First-principles data

When ThNF in Pnma is calculated with DFT (r2SCAN), the magnetic moment is 0.0 μB per atom.

We ran DFT (r2SCAN) on Zr4Nb3C3N5 in Cm and found that its magnetic moment is 0.0 μB per atom.

We ran r2SCAN+rVV10 on NaYTiO₄ in P4/nmm and found that its magnetic moment is 0.0 μB per atom.

We ran r2SCAN+rVV10 on CsLaPt₄ in P3m1 and found that its magnetic moment is 0.0 μB per atom.

We ran DFT (r2SCAN) on CeOs₂RhB₂ in Cmmm and found that its magnetic moment is 0.1 μB per atom.

When Rb26Si6O25 in P3 is calculated with DFT (r2SCAN), the magnetic moment is 0.0 μB per atom.

We ran DFT (r2SCAN) on La₄Ni₂CdSn in P2₁/m and found that its magnetic moment is 0.0 μB per atom.

We ran DFT (r2SCAN) on Ag2CdGa2S5 in P21 and found that its magnetic moment is 0.0 μB per atom.

We ran r2SCAN+rVV10 on Ca₂BeAs₂ in Ibam and found that its magnetic moment is 0.0 μB per atom.

When OsIr₂B₂ in I4/mmm is calculated with DFT (LDA), the magnetic moment is 0.0 μB per atom.

We ran r2SCAN+rVV10 on Ba₃Se₂F₂ in R3̄m and found that its magnetic moment is 0.0 μB per atom.

When ScGaO₃ in P6₃/mmc is calculated with DFT (r2SCAN), the magnetic moment is 0.0 μB per atom.

When TiWB₄ in P6/mmm is calculated with DFT (r2SCAN), the magnetic moment is 0.0 μB per atom.

When CrVO4-type titanium(III) phosphate is calculated with DFT (r2SCAN), the magnetic moment is 0.0 μB per atom.

We ran r2SCAN+U on O3-LiVO₂ and found that its magnetic moment is 0.0 μB per atom.

We ran DFT (r2SCAN) on C15 LaOs2 in Fd-3m and found that its magnetic moment is 0.0 μB per atom.

We ran DFT (r2SCAN) on GaHf₁₁N₁₂ in P3m1 and found that its magnetic moment is 0.0 μB per atom.

We ran r2SCAN+rVV10 on Cs2Nb2O5S in P-1 and found that its magnetic moment is 0.0 μB per atom.

When Ba₂HfTiO₆ in Fm3̄m is calculated with DFT (r2SCAN), the magnetic moment is 0.0 μB per atom.

When MgIr2B2 in Fddd is calculated with DFT (r2SCAN), the magnetic moment is 0.0 μB per atom.

We ran DFT (r2SCAN) on RhCu₂Be₂ in Cmmm and found that its magnetic moment is 0.0 μB per atom.

When GaTeI in Pnnm is calculated with r2SCAN+rVV10, the magnetic moment is 0.0 μB per atom.

We ran DFT (r2SCAN) on MgMnAu₅Zn₃ in R3m (remark: the magnetic order is undecided) and found that its magnetic moment is 0.0 μB per atom.

When La3Lu in Pm-3m is calculated with DFT (PBE), the magnetic moment is 0.0 μB per atom.

When AcTc4Si2 in Cmmm is calculated with DFT (PBE), the magnetic moment is 0.0 μB per atom.

We ran DFT (r2SCAN) on Ra₂Pt₂H in P6̄m2 and found that its magnetic moment is 0.0 μB per atom.

We ran DFT (PBE) on ThIr2B2 in Fddd and found that its magnetic moment is 0.0 μB per atom.

When Sr2Pb5O12 in C2/m is calculated with r2SCAN+rVV10, the magnetic moment is 0.0 μB per atom.

We ran DFT (PBEsol) on ZrRuSi in Pnma and found that its magnetic moment is 0.0 μB per atom.

We ran DFT (r2SCAN) on gamma-lithium orthovanadate and found that its magnetic moment is 0.0 μB per atom.

We ran HSE06+D3 on Pb₂BeO₃ in P321 and found that its magnetic moment is 0.0 μB per atom.

We ran DFT (r2SCAN) on RbPb2F5 in Cccm and found that its magnetic moment is 0.0 μB per atom.